Simulation summary

[ωB97X-D3(BJ)] reactant complex of the gas-phase protolysis Co(tmeda)Cl2 + HCOOH → Co(tmeda)(HCOO)Cl + HCl, quartet; tmeda: tetramethylethylenediamine: H–Cl distance (bond formed in the reaction) = 2.05 Å, Mayer bond index of the H-Cl bond that the reaction creates = 0.15
[RPBE//rev-vdW-DF2] reaction AlH(hfac)* → Al(hfac)* + H* on Al-terminated θ-CuAl2(001), hfac: hexafluoroacetylacetonate (remark: the saddle has no imaginary mode on a rigid slab): forward barrier Ea,fwd, referenced to the adsorbed reactant = 0.81 eV
[HSE06 on r2SCAN geometries] a-InGaZnO (In:Ga:Zn = 1:3:6), Zn atom (bonded to 4 O at 1.97 to 2.04 Å), pristine structure from quench run 3 (remark: such values missed their lab check; a learned potential made the glass): electric quadrupole interaction constant C_Q(⁶⁷Zn) = 18.4 MHz
[TASK] CrB-type NbB (remark: not checked against measurements): G/A (ballistic) across (111) = 0.505 ×10¹⁵ S/m², average Sharvin conductance per unit area over all plane orientations = 0.523 ×10¹⁵ S/m²
[rev-vdW-DF2//r2SCAN+rVV10] otherwise H-covered InN(0001)-2×2 with N adatoms, reaction NH2* + H* → NH3(g) (recombinative desorption) at an adatom and the nearest rest atom (N-H and In-NH2), 1.30 nm² cell (remark: r2SCAN+rVV10 missed its lab check on barriers): barrier height = 1.69 eV, reverse activation barrier measured from the adsorbed final state = 0.29 eV
[HSE06 ΔSCF on r2SCAN+rVV10 geometries] Si0.5Ge0.5(100)-(2×1):H with one H per dimer atom, O atom (bonded to 2 Si of the surface) of reacted O3 (split into O (on Si) and O2 (on Ge and Si)), at a coverage of 0.82/nm² (remark: not checked against measurements; one random arrangement of the alloy; other products may be lower): O 1s binding energy shift relative to O bonded to O in gas-phase O3 = -5.88 eV
[DD-PBE0] (N2)_i in low-density a-InGaZnO4 (ρ = 5.24 g cm⁻³), relative to N2 in the gas phase, Fermi level at the CBM, averaged over positions next to voids (remark: a learned potential made the glass; not checked against measurements; without dispersion): defect formation energy E^f[X^q] for q = 0 = 0.11 eV
[ωB97M-V/SMD//B3LYP-D4] reaction of HF with Ge(OH)3(SiH3) in water to give GeF(OH)3 and SiH4, purely implicit solvation in pure water, undissociated molecules at 1 M (remark: checked against only a few measurements; the continuum hydrates HF too weakly): Gibbs free energy of reaction at 25 °C = -53.8 kJ/mol, ΔrE (electronic) = -44.2 kJ/mol